Computed values

a free-standing (-111) film of 6 cation layers cut from monoclinic (P21/c) ZrO2, bare, doped with 1 Be for Zr and 1 O vacancy per 44 Å² cell, dopants in the outermost cation layer; LDA on r2SCAN+rVV10 geometries (remark: not checked against measurements); solution energy (taking up wurtzite BeO and giving off monoclinic ZrO2) 1.159 eV per Be; change on doping in the vacuum-level step (face near the dopants minus far face) 0.23 eV
freestanding (100)-oriented Hf₀.₅Zr₀.₅O₂ thin film 6 cation layers thick, cut from the ferroelectric orthorhombic Pca2_1 phase, polar axis c, Hf and Zr in alternating planes, 1×2 cell, bare, doped with 1 Be for Hf and 1 O vacancy per 51 Å² cell, dopants in the outermost cation layer at the face with the lower vacuum level before doping; LDA on r2SCAN+rVV10 geometries (remark: not checked against measurements); solution energy (taking up wurtzite BeO and giving off monoclinic HfO2) 0.170 eV per Be; change on doping in the vacuum-level step (face with the higher vacuum level before doping minus face with the lower vacuum level before doping) 0.03 eV